Simulation summary

Calculations on ScVO<sub>2</sub>Cl<sub>2</sub> [Pmm2, No. 25] with rev-vdW-DF2 (remark: doubtful: it includes the strain energy of another functional's geometry) yield an enthalpy of mixing ΔH<sub>mix</sub> from the Pmmn end members ScOCl and VOCl of 21.29 meV per atom.